Relaxed structures from a DFT study of the reaction Si-O + CH3OH → Si-OCH3 + H-O of one molecule with one Si-O bond in organosilicate glass (SiCOH) with CH2 as a quarter of its bridges (modelled as Si32C16O48H32)

They can include metastable forms, forms that only their symmetry keeps from distorting, and reference structures, such as a clean host or a free molecule. Many lattices were held, and may come from another functional. Learned potentials proposed many of the starting structures, and made any amorphous part.

A cell of the film with the gas or its products, at a minimum along the reaction's path (17 C, 36 H, 49 O and 32 Si atoms), relaxed in r2SCAN+rVV10:
134
Lattice="12.08 0.0068 0.0927 0.0092 11.5785 -0.2185 0.0942 -0.2168 11.8765" pbc="T T T"
O 8.799 7.158 -0.028
H 5.874 10.285 -0.032
O 8.534 0.611 0.133
H 4.819 8.867 0.156
H 10.313 3.985 0.323
O 2.382 2.05 0.362
C 6.649 5.418 0.403
H 1.252 9.566 0.373
Si 8.501 5.655 0.609
H 3.851 6.635 0.665
O 11.21 7.971 0.668
Si 3.23 0.818 0.992
Si 1.508 3.281 0.959
O 4.713 1.304 1.364
C 1.433 9.332 1.419
H 2.467 8.977 1.505
Si 11.386 1.477 1.649
O 7.128 2.205 1.638
Si 8.268 1.027 1.689
C 4.016 6.447 1.737
O 1.087 6.543 1.809
Si 0.256 7.96 1.774
O 0.313 2.711 1.887
O 2.411 4.222 1.87
Si 5.545 5.372 1.911
H 6.92 10.624 1.885
O 11.956 0.076 2.238
O 5.158 3.811 2.218
H 4.252 7.417 2.195
O 2.516 0.284 2.348
Si 5.646 2.271 2.308
C 9.771 1.812 2.423
H 9.593 2.893 2.411
Si 2.421 5.758 2.355
C 9.096 5.845 2.383
H 9.616 6.81 2.374
Si 1.244 10.883 2.375
C 7.64 11.189 2.497
H 9.865 5.103 2.636
H 8.463 10.495 2.72
O 6.35 5.969 3.213
H 10.676 8.912 3.427
H 9.852 1.526 3.481
C 11.561 8.267 3.536
Si 7.878 5.869 3.78
C 5.703 1.624 4.037
O 2.339 5.636 3.975
H 11.231 7.328 3.997
O 1.13 10.561 3.968
H 4.748 10.296 4.057
Si 6.753 0.087 4.303
H 4.687 1.443 4.414
H 6.136 9.292 4.434
O 8.084 4.43 4.557
O 2.092 8.188 4.561
H 7.807 8.198 4.643
Si 0.711 9.102 4.574
H 6.117 2.431 4.656
C 5.667 10.257 4.666
C 8.112 7.226 5.046
Si 2.189 6.679 5.174
H 9.199 7.311 5.219
O 7.942 0.347 5.436
O 0.822 6.444 6.023
Si 8.377 4.126 6.118
H 0.554 1.79 6.238
O 3.439 6.502 6.168
C 0.121 9.213 6.32
H 0.805 3.53 6.392
O 9.984 3.992 6.378
H 11.184 9.631 6.445
Si 5.098 10.234 6.415
O 7.682 2.723 6.529
Si 8.332 1.245 6.722
O 4.105 8.976 6.719
Si 7.452 6.887 6.763
O 4.248 0.016 6.941
O 9.945 1.439 6.891
C 0.429 2.642 6.919
H 0.778 9.899 6.874
O 7.738 5.299 7.008
O 5.851 7.044 6.96
Si 4.32 7.433 7.139
Si 0.21 7.529 7.09
Si 10.698 2.844 7.309
O 6.308 10.15 7.516
O 10.847 6.953 7.574
H 8.55 8.885 7.635
O 7.809 0.625 8.097
C 8.277 7.914 8.064
O 2.917 1.812 8.237
Si 3.846 0.508 8.446
O 1.22 7.608 8.353
Si 1.429 2.416 8.456
O 3.819 7.215 8.688
Si 6.793 11.209 8.673
Si 9.74 7.084 8.757
O 10.344 3.202 8.879
H 7.544 8.122 8.853
O 2.945 10.907 8.901
H 10.646 10.428 8.957
O 1.692 3.894 9.083
H 9.965 0.473 9.16
O 9.274 5.609 9.245
H 5.753 1.758 9.371
Si 2.379 7.42 9.446
C 5.386 0.726 9.457
O 0.614 1.465 9.49
C 10.411 11.289 9.597
H 4.963 8.476 9.717
O 7.717 10.515 9.822
Si 10.201 4.462 9.916
O 11.656 5.205 10.045
O 10.481 7.875 9.983
O 5.302 9.305 10.088
Si 1.105 4.81 10.268
Si 2.471 10.364 10.338
O 2.031 6.144 10.387
O 2.512 8.74 10.368
Si 11.93 0.411 10.543
H 5.155 0.549 10.512
O 0.923 10.795 10.585
Si 9.04 10.804 10.741
C 5.722 9.087 11.432
H 8.885 3.181 11.545
Si 10.056 8.019 11.545
H 6.616 8.451 11.482
O 3.37 10.998 11.539
O 1.057 3.958 11.623
C 9.542 4.06 11.59
H 6.422 6.024 11.627
H 6.561 4.278 11.713
O 9.439 9.516 11.679
O 11.488 1.176 11.904

A cell of the film with the gas or its products, at a minimum along the reaction's path (17 C, 36 H, 49 O and 32 Si atoms), relaxed in r2SCAN+rVV10:
134
Lattice="12.08 0.0068 0.0927 0.0092 11.5785 -0.2185 0.0942 -0.2168 11.8765" pbc="T T T"
H 5.944 10.111 -0.05
O 8.52 0.601 0.095
O 2.393 2.042 0.264
H 10.315 4.001 0.256
C 5.529 9.16 0.308
H 1.226 9.51 0.269
C 6.622 5.339 0.353
Si 8.466 5.62 0.549
O 11.159 7.94 0.617
H 7.237 8.214 0.55
H 3.862 6.683 0.662
Si 3.23 0.807 0.907
Si 1.512 3.261 0.878
H 4.669 9.378 0.944
O 6.461 8.426 1.096
O 4.705 1.285 1.311
C 1.402 9.294 1.32
H 2.433 8.931 1.415
Si 11.379 1.454 1.56
O 7.116 2.193 1.606
Si 8.262 1.023 1.655
C 3.998 6.433 1.725
O 1.062 6.51 1.725
Si 0.229 7.925 1.704
O 0.325 2.668 1.8
O 2.404 4.197 1.801
Si 5.524 5.351 1.873
H 7.026 10.539 1.887
O 11.923 0.039 2.143
O 2.482 0.26 2.237
O 5.127 3.785 2.184
H 4.253 7.373 2.23
C 9.777 1.827 2.34
Si 5.628 2.252 2.269
H 9.61 2.91 2.293
Si 2.395 5.732 2.294
C 9.076 5.818 2.313
H 9.582 6.79 2.307
Si 1.218 10.851 2.269
C 7.685 11.186 2.481
H 9.857 5.086 2.558
H 8.545 10.553 2.747
O 6.338 5.906 3.185
H 9.872 1.578 3.406
H 10.655 8.865 3.37
C 11.55 8.234 3.472
Si 7.87 5.834 3.721
O 2.259 5.601 3.912
H 11.237 7.291 3.939
O 1.119 10.534 3.863
C 5.685 1.588 3.993
H 4.803 10.222 4.031
Si 6.764 0.069 4.263
H 4.67 1.388 4.363
H 6.207 9.268 4.445
O 8.091 4.401 4.509
O 2.083 8.166 4.464
H 7.86 8.169 4.537
Si 0.707 9.082 4.491
H 6.08 2.4 4.62
C 5.713 10.225 4.656
C 8.139 7.201 4.967
Si 2.195 6.667 5.099
H 9.229 7.259 5.138
O 7.949 0.356 5.397
O 0.87 6.455 6.019
O 3.498 6.501 6.019
H 0.545 1.828 6.147
Si 8.359 4.128 6.079
C 0.146 9.223 6.244
H 0.8 3.566 6.34
O 9.966 4.01 6.347
H 11.213 9.649 6.381
Si 5.083 10.222 6.384
O 7.676 2.724 6.515
Si 8.343 1.25 6.674
Si 7.458 6.9 6.678
O 4.063 8.982 6.665
O 9.952 1.449 6.842
C 0.421 2.667 6.844
O 5.865 7.11 6.849
H 0.819 9.916 6.769
O 4.257 0.03 6.87
O 7.702 5.306 6.946
Si 4.321 7.429 7.048
Si 0.239 7.558 7.053
Si 10.697 2.859 7.254
O 10.868 6.983 7.518
H 8.546 8.898 7.576
O 6.229 10.138 7.566
O 7.838 0.594 8.045
C 8.282 7.917 7.989
O 2.888 1.808 8.157
O 1.211 7.67 8.341
Si 3.844 0.53 8.368
Si 1.4 2.406 8.384
O 3.801 7.135 8.563
Si 6.78 11.255 8.629
Si 9.744 7.087 8.683
O 10.36 3.201 8.831
H 7.543 8.098 8.778
O 2.993 10.901 8.835
H 10.584 10.371 8.911
O 1.666 3.872 9.033
H 9.929 0.424 9.1
H 5.746 1.821 9.249
O 9.281 5.607 9.161
C 5.38 0.794 9.38
O 0.576 1.415 9.378
Si 2.419 7.412 9.374
C 10.362 11.239 9.546
O 7.616 10.514 9.822
Si 10.207 4.471 9.853
O 10.454 7.868 9.934
O 11.656 5.222 9.991
Si 1.103 4.814 10.209
O 2.038 6.142 10.318
O 2.62 8.738 10.287
Si 2.475 10.352 10.256
H 5.15 0.672 10.444
Si 11.904 0.37 10.454
O 0.919 10.758 10.476
Si 8.984 10.784 10.706
H 5.27 8.368 11.315
O 3.387 10.992 11.443
H 8.903 3.166 11.467
C 9.54 4.06 11.52
H 6.365 5.889 11.527
Si 10.017 7.996 11.489
O 1.047 3.953 11.56
O 9.364 9.48 11.629
H 6.565 4.155 11.732
O 11.487 1.148 11.813
O 8.831 6.927 11.787

A cell of the film after the reaction (17 C, 36 H, 49 O and 32 Si atoms), relaxed in r2SCAN+rVV10:
134
Lattice="12.08 0.0068 0.0927 0.0092 11.5785 -0.2185 0.0942 -0.2168 11.8765" pbc="T T T"
O 8.877 7.117 0.105
O 11.573 1.473 0.162
O 2.53 2.011 0.414
H 10.327 3.974 0.442
C 6.659 5.529 0.439
H 1.346 9.581 0.433
O 9.106 0.64 0.633
Si 8.51 5.628 0.719
O 11.261 8.071 0.66
H 3.893 6.804 0.776
Si 1.634 3.259 0.943
Si 3.355 0.76 1.034
O 4.866 1.215 1.355
C 1.494 9.344 1.482
H 2.518 8.968 1.597
O 7.283 2.231 1.746
O 2.52 4.303 1.749
Si 11.511 1.555 1.795
C 4.037 6.515 1.829
O 1.087 6.564 1.771
Si 0.279 7.994 1.782
Si 5.529 5.372 1.913
H 7.125 10.773 1.907
Si 8.484 1.143 2.042
O 0.5 2.75 1.98
O 5.17 3.778 2.021
O 12.053 0.124 2.348
Si 5.73 2.284 2.268
Si 2.417 5.791 2.344
O 2.633 0.255 2.401
H 4.307 7.429 2.374
Si 1.329 10.89 2.446
C 9.041 5.747 2.524
H 9.497 6.746 2.576
H 9.862 5.055 2.748
C 7.71 11.285 2.688
C 9.979 1.966 2.754
H 9.825 3.049 2.774
H 8.465 10.57 3.039
O 6.294 5.81 3.295
H 10.677 8.942 3.408
C 11.555 8.29 3.53
H 10.185 1.671 3.793
H 4.365 10.75 3.843
O 2.215 5.578 3.948
Si 7.801 5.706 3.909
H 5.6 9.472 3.901
C 5.679 1.766 4.028
H 11.207 7.353 3.985
O 1.204 10.539 4.035
Si 6.583 0.156 4.326
H 4.646 1.69 4.388
C 5.272 10.415 4.361
H 6.161 2.57 4.597
O 2.05 8.12 4.561
Si 0.707 9.08 4.595
O 7.942 4.271 4.724
H 7.63 8.038 4.714
C 8.017 7.098 5.126
Si 2.148 6.61 5.17
H 9.101 7.25 5.264
O 7.662 0.335 5.572
O 0.83 6.406 6.102
O 3.459 6.415 6.075
Si 5.027 10.095 6.144
H 0.314 1.532 6.347
H 0.511 3.282 6.337
Si 8.2 3.985 6.303
C 0.068 9.171 6.325
H 11.121 9.564 6.415
O 9.804 3.79 6.527
O 4.007 8.908 6.633
O 6.528 9.629 6.576
O 7.466 2.624 6.824
Si 7.379 6.81 6.848
Si 8.047 1.097 6.929
H 0.684 9.871 6.907
C 0.212 2.433 6.968
O 4.506 -0.111 7.091
O 9.665 1.257 7.149
O 5.785 6.965 7.073
Si 4.252 7.374 7.103
Si 0.172 7.501 7.13
O 7.637 5.22 7.152
Si 10.5 2.646 7.465
H 6.585 9.476 7.537
O 10.82 6.886 7.613
H 8.536 8.799 7.722
O 2.797 1.646 8.026
C 8.257 7.822 8.135
O 7.482 0.293 8.206
Si 1.365 2.314 8.407
O 1.111 7.663 8.438
Si 3.852 0.486 8.452
O 3.688 7.147 8.609
Si 9.73 7.002 8.812
O 10.236 3.064 9.036
O 1.682 3.808 8.988
H 7.555 7.989 8.956
O 3.012 10.882 8.975
O 5.975 9.925 9.133
H 5.585 2.054 9.206
H 10.633 10.4 9.222
H 9.985 0.46 9.333
O 9.274 5.534 9.328
Si 6.609 -0.13 9.502
Si 2.329 7.395 9.452
C 5.218 1.085 9.571
O 0.651 1.417 9.556
C 10.424 11.305 9.806
H 5.398 8.132 9.944
Si 10.179 4.378 10.016
O 10.449 7.834 10.026
O 11.657 5.074 10.058
Si 1.126 4.707 10.214
O 2 6.076 10.346
C 5.877 9.053 10.278
O 2.556 8.702 10.393
Si 2.5 10.327 10.394
O 7.631 11.234 10.52
H 4.828 1.245 10.58
Si 11.987 0.428 10.681
H 6.867 8.836 10.69
O 0.969 10.784 10.675
H 5.271 9.517 11.061
Si 9.136 10.959 11.077
O 1.143 3.824 11.551
H 6.518 4.48 11.638
Si 10.056 8.017 11.591
O 3.453 10.927 11.582
H 8.897 3.14 11.703
C 9.545 4.027 11.713
O 9.336 9.47 11.719
H 6.516 6.23 11.761

A cell of the film with the gas or its products, at a minimum along the reaction's path (17 C, 36 H, 49 O and 32 Si atoms), relaxed in r2SCAN+rVV10:
134
Lattice="12.08 0.0068 0.0927 0.0092 11.5785 -0.2185 0.0942 -0.2168 11.8765" pbc="T T T"
O 9.313 9.753 -0.086
O 11.419 1.404 0.111
O 8.824 7.169 0.09
O 8.56 0.659 0.235
O 2.405 2.083 0.439
H 10.344 4.009 0.4
C 6.67 5.434 0.518
H 1.281 9.596 0.456
Si 8.525 5.661 0.709
H 3.903 6.715 0.802
O 11.222 8.031 0.776
Si 1.536 3.317 1.041
Si 3.274 0.867 1.078
O 4.744 1.384 1.45
C 1.47 9.366 1.502
H 2.502 9.002 1.578
Si 11.416 1.502 1.733
Si 8.291 1.058 1.795
O 7.167 2.251 1.763
C 4.046 6.491 1.87
O 1.11 6.581 1.881
Si 0.283 8.002 1.866
H 6.896 10.69 1.941
O 0.336 2.744 1.96
O 2.442 4.258 1.95
Si 5.579 5.416 2.037
O 12.001 0.105 2.317
O 2.559 0.325 2.429
Si 5.681 2.313 2.427
O 5.201 3.858 2.384
Si 2.437 5.794 2.447
H 4.277 7.447 2.359
C 9.807 1.82 2.528
H 9.628 2.901 2.541
C 9.14 5.815 2.479
H 9.704 6.755 2.473
Si 1.29 10.918 2.456
C 7.64 11.205 2.569
H 9.877 5.039 2.726
H 8.444 10.477 2.752
O 6.402 6.034 3.32
H 10.697 8.943 3.521
H 9.903 1.513 3.579
C 11.592 8.312 3.631
Si 7.928 5.885 3.88
O 1.172 10.606 4.05
C 5.727 1.618 4.138
O 2.301 5.661 4.064
H 11.274 7.37 4.097
H 4.845 10.225 4.189
Si 6.791 0.088 4.397
H 4.711 1.43 4.508
O 2.115 8.224 4.618
H 6.259 9.293 4.63
O 8.076 4.437 4.66
H 7.973 8.213 4.738
Si 0.745 9.15 4.66
H 6.142 2.413 4.771
C 5.752 10.249 4.817
C 8.219 7.226 5.147
Si 2.222 6.727 5.255
H 9.306 7.25 5.337
O 8.01 0.381 5.494
H 5.295 4.366 6.008
H 3.646 3.752 6.2
Si 8.387 4.152 6.222
O 0.892 6.512 6.167
O 3.514 6.55 6.179
H 0.601 1.904 6.294
C 0.184 9.281 6.413
H 0.829 3.641 6.531
O 10 4.035 6.462
Si 5.111 10.24 6.545
O 7.727 2.733 6.644
H 11.251 9.708 6.552
C 4.638 3.795 6.67
Si 8.399 1.261 6.788
H 5.03 2.776 6.767
Si 7.502 6.919 6.848
O 4.106 8.995 6.819
H 0.857 9.97 6.942
O 4.275 0.046 7.024
O 10.007 1.472 6.963
C 0.456 2.725 7.009
O 5.91 7.143 6.971
O 7.752 5.325 7.109
Si 4.366 7.437 7.218
Si 0.273 7.611 7.215
Si 10.724 2.894 7.389
O 10.902 7.039 7.683
H 8.556 8.93 7.744
O 6.255 10.168 7.726
O 4.615 4.47 7.923
O 7.895 0.59 8.151
C 8.309 7.947 8.161
O 2.904 1.82 8.317
H 3.835 4.172 8.415
Si 3.885 0.556 8.524
O 1.251 7.715 8.5
Si 1.425 2.437 8.551
O 3.844 7.213 8.741
Si 6.825 11.295 8.768
Si 9.781 7.136 8.854
O 10.36 3.233 8.959
H 7.568 8.116 8.95
O 3.052 10.933 9.019
H 10.635 10.405 9.08
H 9.981 0.458 9.248
O 1.76 3.9 9.196
H 5.794 1.888 9.307
O 9.323 5.652 9.322
C 5.436 0.865 9.495
Si 2.458 7.469 9.538
O 0.59 1.478 9.556
C 10.403 11.277 9.705
Si 10.237 4.499 9.994
O 7.649 10.567 9.975
O 11.705 5.223 10.1
O 10.496 7.916 10.101
Si 1.151 4.852 10.356
Si 2.523 10.397 10.441
O 2.076 6.183 10.466
O 2.639 8.782 10.474
Si 11.936 0.413 10.629
H 5.229 0.792 10.569
O 0.969 10.821 10.648
Si 9.018 10.826 10.857
H 8.926 3.202 11.605
O 3.435 11.04 11.628
O 1.083 4 11.711
C 9.575 4.087 11.665
H 6.448 6.038 11.736
Si 10.057 8.05 11.659
H 6.568 4.293 11.836

A cell of the film with the gas or its products, at a minimum along the reaction's path (17 C, 36 H, 49 O and 32 Si atoms), relaxed in r2SCAN+rVV10:
134
Lattice="12.08 0.0068 0.0927 0.0092 11.5785 -0.2185 0.0942 -0.2168 11.8765" pbc="T T T"
O 9.332 9.739 -0.061
O 11.425 1.381 0.135
O 8.833 7.158 0.086
O 8.568 0.637 0.267
H 10.298 3.968 0.436
O 2.418 2.061 0.476
C 6.659 5.461 0.532
H 1.299 9.563 0.487
Si 8.515 5.665 0.727
H 3.885 6.677 0.818
O 11.231 8.008 0.796
Si 3.281 0.838 1.108
Si 1.544 3.29 1.081
O 4.757 1.339 1.471
C 1.478 9.335 1.536
H 2.508 8.971 1.624
Si 8.298 1.04 1.826
Si 11.419 1.475 1.757
O 7.174 2.231 1.783
C 4.036 6.465 1.887
O 1.103 6.552 1.926
Si 0.282 7.977 1.894
O 0.342 2.712 1.992
O 2.435 4.227 2.01
Si 5.571 5.391 2.049
H 6.907 10.669 1.987
O 12.002 0.074 2.333
O 5.192 3.828 2.346
Si 5.684 2.29 2.44
H 4.269 7.428 2.362
O 2.563 0.296 2.459
Si 2.435 5.768 2.481
C 9.122 5.848 2.494
H 9.648 6.811 2.484
Si 1.291 10.894 2.481
C 9.814 1.801 2.556
H 9.64 2.884 2.57
C 7.65 11.193 2.611
H 9.887 5.101 2.744
H 8.456 10.47 2.801
O 6.383 5.994 3.347
H 10.693 8.921 3.546
H 9.912 1.495 3.607
C 11.587 8.29 3.657
Si 7.916 5.875 3.902
O 2.329 5.652 4.105
H 11.267 7.348 4.123
O 1.162 10.59 4.077
C 5.729 1.613 4.154
H 4.826 10.25 4.228
Si 6.791 0.094 4.429
H 4.71 1.425 4.518
O 8.148 4.443 4.673
O 2.114 8.221 4.651
H 7.903 8.213 4.744
Si 0.735 9.136 4.686
H 6.232 9.3 4.664
H 6.112 2.44 4.767
C 5.737 10.262 4.851
C 8.176 7.236 5.158
Si 2.238 6.727 5.282
H 9.265 7.288 5.334
H 4.887 5.171 5.436
O 7.999 0.375 5.542
O 5.33 4.341 5.662
Si 8.377 4.153 6.245
O 0.938 6.498 6.224
O 3.573 6.569 6.17
H 0.582 1.851 6.335
H 3.535 3.451 6.266
C 0.172 9.259 6.439
H 0.833 3.59 6.534
O 9.991 4.022 6.511
C 4.539 3.686 6.645
H 11.235 9.675 6.577
Si 5.114 10.271 6.582
O 7.711 2.738 6.673
Si 8.383 1.268 6.83
H 5.047 2.749 6.88
Si 7.506 6.924 6.875
O 4.097 9.028 6.866
O 9.99 1.466 7.016
C 0.453 2.688 7.034
H 0.836 9.957 6.969
O 4.286 0.075 7.074
O 7.777 5.339 7.142
O 5.91 7.143 7.059
Si 4.369 7.481 7.247
Si 0.277 7.595 7.25
Si 10.723 2.885 7.429
H 4.445 4.275 7.569
O 10.914 6.999 7.706
H 8.602 8.93 7.751
O 6.258 10.17 7.758
O 7.871 0.611 8.199
C 8.334 7.954 8.173
O 2.913 1.831 8.387
O 1.242 7.723 8.543
Si 3.883 0.563 8.581
Si 1.422 2.434 8.584
O 3.818 7.152 8.74
Si 6.824 11.288 8.814
Si 9.791 7.121 8.875
O 10.387 3.236 9.004
H 7.599 8.146 8.963
O 3.05 10.922 9.046
H 10.634 10.39 9.1
O 1.687 3.908 9.216
H 9.985 0.447 9.273
H 5.797 1.862 9.43
O 9.32 5.646 9.356
C 5.43 0.836 9.571
O 0.599 1.451 9.582
Si 2.448 7.445 9.57
C 10.406 11.262 9.727
Si 10.229 4.494 10.042
O 7.657 10.548 10.005
O 10.511 7.913 10.113
O 11.679 5.24 10.206
Si 1.131 4.842 10.403
O 2.066 6.172 10.506
O 2.669 8.761 10.49
Si 2.524 10.376 10.465
H 5.216 0.719 10.639
Si 11.942 0.391 10.651
O 0.967 10.787 10.672
Si 9.028 10.811 10.885
H 8.872 3.197 11.626
C 9.54 4.067 11.697
Si 10.073 8.036 11.672
O 3.433 11.013 11.657
O 1.103 3.982 11.754
H 6.545 4.347 11.811
H 6.443 6.099 11.792

A cell of the film with the gas or its products, at a minimum along the reaction's path (17 C, 36 H, 49 O and 32 Si atoms), relaxed in r2SCAN+rVV10:
134
Lattice="12.08 0.0068 0.0927 0.0092 11.5785 -0.2185 0.0942 -0.2168 11.8765" pbc="T T T"
O 3.216 11.195 -0.156
O 8.447 0.544 0.316
O 11.272 1.392 0.285
C 6.463 5.54 0.316
Si 8.332 5.535 0.374
O 2.197 1.971 0.503
H 0.97 9.77 0.561
H 3.946 6.906 0.806
O 11.087 8.006 0.824
Si 3.163 0.834 1.14
Si 1.352 3.241 1.063
O 4.623 1.434 1.423
H 2.35 9.069 1.412
C 1.321 9.422 1.529
O 2.376 4.28 1.703
O 7.081 2.226 1.777
C 4.002 6.549 1.845
O 1.057 6.598 1.797
Si 8.161 0.992 1.857
Si 11.314 1.48 1.913
Si 5.53 5.466 1.923
Si 0.208 8 1.872
H 9.956 6.117 2.046
H 6.65 10.705 1.977
O 0.238 2.732 2.129
C 9.127 5.398 2.051
H 9.592 4.416 2.168
O 5.159 3.913 2.302
Si 2.388 5.783 2.287
Si 5.579 2.354 2.397
O 11.959 0.125 2.528
O 2.536 0.295 2.539
H 4.183 7.435 2.469
Si 1.254 10.906 2.585
C 7.409 11.186 2.615
C 9.674 1.665 2.698
H 8.165 10.416 2.827
H 9.462 2.714 2.928
O 6.522 6.042 3.108
Si 8.067 5.707 3.523
H 9.76 1.168 3.675
C 11.707 8.195 3.736
H 10.778 8.776 3.796
O 2.274 5.547 3.897
C 5.531 1.677 4.123
H 8.626 8.03 4.141
H 11.508 7.201 4.154
O 1.233 10.52 4.166
H 4.558 10.302 4.252
Si 6.548 0.118 4.418
H 4.489 1.498 4.422
O 8.085 4.303 4.4
O 2.32 8.126 4.501
H 6.013 9.342 4.503
C 8.73 7.051 4.624
H 9.801 6.85 4.724
Si 0.935 9.007 4.711
H 5.916 2.465 4.786
C 5.51 10.269 4.808
Si 2.535 6.608 5.061
O 7.745 0.402 5.538
O 4.064 6.442 5.559
Si 8.436 4.138 5.97
O 6.451 7.535 6.078
O 10.049 3.925 6.165
O 1.447 6.344 6.23
Si 7.988 7.035 6.304
H 0.646 1.683 6.371
H 0.87 3.428 6.462
C 0.653 9.07 6.542
O 7.688 2.829 6.574
Si 4.974 7.233 6.63
Si 5.049 10.123 6.583
O 7.903 5.451 6.739
Si 8.255 1.308 6.767
O 9.885 1.402 6.82
O 4.318 8.686 6.933
H 11.771 9.542 6.883
H 1.446 9.727 6.931
O 4.04 11.361 6.929
C 0.435 2.567 6.99
H 4.781 4.459 6.987
Si 10.688 2.798 7.18
H 9.213 8.972 7.188
Si 0.814 7.394 7.314
C 8.821 8.048 7.634
O 6.292 10.206 7.648
O 11.424 6.845 7.788
C 5.022 4.849 7.979
O 5.088 6.292 7.957
O 7.748 0.76 8.192
H 5.995 4.469 8.296
H 8.02 8.365 8.319
O 2.771 1.701 8.444
O 1.871 7.37 8.533
Si 3.7 0.386 8.628
Si 1.311 2.401 8.623
Si 10.07 7.138 8.648
O 10.237 3.233 8.687
H 4.239 4.556 8.684
Si 6.755 11.315 8.752
O 9.323 5.736 9
H 10.56 10.544 9.083
O 2.867 10.779 9.146
O 1.577 3.891 9.249
H 9.846 0.573 9.373
H 5.545 1.782 9.449
H 4.561 6.783 9.353
C 5.277 0.722 9.553
O 0.427 1.53 9.67
Si 10.013 4.461 9.729
C 10.289 11.354 9.773
O 7.587 10.561 9.931
Si 2.471 7.293 10.03
O 10.558 7.898 10.021
O 11.443 5.098 10.159
O 4.044 7.003 10.164
Si 0.872 4.729 10.455
H 5.105 0.549 10.622
Si 2.316 10.337 10.593
O 2.234 8.737 10.717
Si 11.792 0.474 10.76
H 8.202 3.304 10.844
O 1.676 6.089 10.79
O 0.806 10.881 10.787
Si 8.921 10.78 10.872
C 9.051 3.915 11.173
H 6.204 4.509 11.546
Si 10.021 7.965 11.565
O 0.719 3.765 11.725
H 6.262 6.254 11.687
O 8.905 6.817 11.736
O 9.31 9.425 11.7
H 9.699 3.251 11.762

A cell of the film after the reaction (17 C, 36 H, 49 O and 32 Si atoms), relaxed in r2SCAN+rVV10:
134
Lattice="12.08 0.0068 0.0927 0.0092 11.5785 -0.2185 0.0942 -0.2168 11.8765" pbc="T T T"
O 3.213 11.259 -0.098
O 11.256 1.476 0.335
O 8.44 0.616 0.377
Si 8.287 5.615 0.413
C 6.42 5.664 0.369
O 2.199 2.034 0.57
H 0.965 9.819 0.613
H 3.913 6.995 0.88
O 11.067 8.073 0.88
Si 1.351 3.304 1.122
Si 3.163 0.893 1.203
O 4.625 1.49 1.486
H 2.337 9.116 1.474
C 1.309 9.475 1.584
O 7.079 2.305 1.834
O 2.368 4.346 1.769
Si 8.153 1.066 1.917
C 3.97 6.627 1.915
O 1.025 6.654 1.865
Si 0.185 8.062 1.93
Si 11.306 1.55 1.963
Si 5.499 5.547 1.977
H 6.634 10.785 2.039
C 9.081 5.443 2.088
H 9.945 6.12 2.086
O 0.233 2.798 2.184
H 9.495 4.437 2.192
O 5.141 3.985 2.328
Si 5.573 2.431 2.447
Si 2.363 5.848 2.353
H 4.151 7.506 2.55
O 11.956 0.188 2.561
O 2.533 0.348 2.598
Si 1.243 10.966 2.634
C 7.394 11.265 2.676
C 9.672 1.725 2.761
H 8.147 10.495 2.893
H 9.465 2.769 3.018
O 6.49 6.106 3.169
Si 8.039 5.771 3.572
H 9.764 1.206 3.727
C 11.681 8.265 3.793
H 10.752 8.845 3.852
O 2.257 5.608 3.962
C 5.526 1.772 4.179
H 11.482 7.271 4.213
H 8.595 8.1 4.18
O 1.207 10.587 4.217
H 4.535 10.407 4.312
Si 6.534 0.207 4.477
H 4.485 1.599 4.482
O 8.07 4.372 4.457
O 2.294 8.193 4.546
H 5.982 9.435 4.559
C 8.701 7.122 4.665
H 5.917 2.562 4.835
H 9.773 6.925 4.764
Si 0.911 9.074 4.765
C 5.487 10.366 4.866
Si 2.524 6.681 5.113
O 7.731 0.485 5.598
O 4.058 6.536 5.601
Si 8.421 4.217 6.028
O 10.033 4.008 6.225
O 6.439 7.631 6.159
O 1.449 6.411 6.292
H 0.629 1.754 6.419
Si 7.973 7.113 6.355
H 0.86 3.499 6.507
O 7.673 2.911 6.638
C 0.646 9.137 6.599
Si 5.027 10.221 6.641
Si 4.952 7.329 6.684
Si 8.24 1.39 6.828
O 7.88 5.531 6.791
O 9.87 1.485 6.88
C 0.422 2.64 7.036
O 4.292 8.784 6.978
H 11.768 9.611 6.952
H 1.445 9.791 6.979
O 4.015 -0.115 7.208
Si 10.678 2.88 7.236
H 9.239 9.039 7.211
Si 0.816 7.463 7.374
H 5.538 4.431 7.453
H 3.777 4.766 7.595
C 8.833 8.127 7.67
O 6.268 10.294 7.71
O 11.432 6.906 7.86
C 4.766 4.962 8.016
O 5.044 6.38 8.01
O 7.736 0.84 8.252
H 8.038 8.466 8.351
O 2.762 1.808 8.512
O 1.884 7.44 8.585
Si 3.686 0.487 8.691
Si 1.288 2.486 8.675
O 10.243 3.317 8.746
Si 10.068 7.213 8.698
Si 6.739 11.4 8.813
O 9.316 5.814 9.043
H 4.78 4.641 9.06
H 10.551 10.61 9.144
O 2.852 10.879 9.204
O 1.518 3.987 9.287
H 9.837 0.64 9.424
H 4.549 6.878 9.43
H 5.543 1.873 9.514
C 5.266 0.814 9.616
O 0.415 1.602 9.719
Si 9.982 4.537 9.789
C 10.27 -0.154 10.048
O 7.572 10.644 9.991
Si 2.457 7.365 10.091
O 10.545 7.974 10.074
O 4.026 7.058 10.246
O 11.396 5.17 10.275
Si 0.84 4.809 10.519
Si 2.306 10.419 10.648
H 5.093 0.642 10.685
Si 11.78 0.55 10.815
H 8.1 3.432 10.823
O 1.64 6.174 10.847
O 2.222 8.818 10.759
Si 8.908 10.854 10.929
O 0.797 10.963 10.853
C 8.968 3.991 11.196
H 6.135 4.674 11.565
Si 10.005 8.036 11.617
H 9.564 3.281 11.784
O 0.733 3.826 11.777
H 6.238 6.408 11.788
O 8.888 6.889 11.783
O 9.295 9.496 11.754
